We ran harmonic transition-state theory on rev-vdW-DF2 on the decomposition of adsorbed MoO2(NH3)Cl to adsorbed MoO2Cl and NH3 over the Mo/N-terminated (001) surface of β-Mo2N (remark: this method missed its lab check on barriers; the program warned about an electronic state; DFT didn't follow the whole path) and found that its common logarithm of the rate constant of the back reaction in s⁻¹ per site, at 300 °C and unit coverages is 10.3.
We ran ωB97X-D3(BJ) on gaseous Se(OH)2⁻ (doublet, anion of: dihydroxoselenium) and found that its zero point energy (ZPE) is 0.686 eV, its lowest harmonic frequency is 116 cm⁻¹ and its maximum harmonic wavenumber ν̃_max is 3865 cm⁻¹.
We ran HSE06 on C substituting for O, with F added, near the a-Al2O3/a-InGaZnO4 interface (2.8 Å into the amorphous InGaZnO4 from interface 1) (remark: one site in one model; shallow levels aren't counted; includes a wider rearrangement of the stack) and found that its most stable defect charge state with the Fermi energy at the amorphous InGaZnO4 valence-band edge is 4 e and its stable charge q with the Fermi energy at the amorphous InGaZnO4 conduction-band edge is 3 e.
When the gas-phase dissociative electron attachment e⁻ + SnCl4(OH2) → SnCl3(OH2) + Cl⁻ is calculated with B2GP-PLYP-D3(BJ)//ωB97X-D3(BJ) (remark: not checked against measurements), the E_th (thermochemical, 0 K) is -0.11 eV.
We ran ωB97M-V/SMD//B3LYP-D4 on the fourth intermediate in the aqueous cleavage of the Si-N bond of Si(CH3)(NH2)2-NHSiH3 (a cluster model of SiCN) by H3PO4 (3 further explicit waters, etchant at 1 mol/L, associative path; at this point: adduct) and found that its WBI of the Si–N bond to the leaving group is 0.41, its IAO charge on the central Si atom is 1.67 e, its charge of the departing N atom in the intrinsic atomic orbital basis is -0.93 e and its Si-O WBO (newly formed bond) is 0.65.
We ran r²SCAN+rVV10 on HCOOH adsorbed on the clean m-WO3(001) surface (coverage 0.92 per nm², intact) and found that its energy of adsorption, negative when adsorption is favorable is -1.28 eV.
When the reaction SiIN(CH3)2* → N(CH3)2* + SiI* on Si/Ti-terminated C54-TiSi2(131) (axes a < b < c) is calculated with RPBE//rev-vdW-DF2 (remark: a bond is so stretched that an adsorbate may be little more than its pieces; the barrier may be far too high, as the path may not begin at the reactant's lowest pose), the forward barrier E_a,fwd, referenced to the adsorbed reactant is 1.62 eV.
We ran PBEsol on the band of the O-H stretch of OH bonded to two Al (the lower in wavenumber of 2 such; 4 modes per cell) at the reacting site before the step O-H* + HfI4 → O-HfI3* + HI on hydroxylated α-Al2O3(0001), with 15.3 bridging OH per nm² (1.4 nm² cell) (remark: such values missed their lab check in r2SCAN+rVV10) and found that its harmonic vibrational frequency (intensity-weighted average) is 3675 cm⁻¹.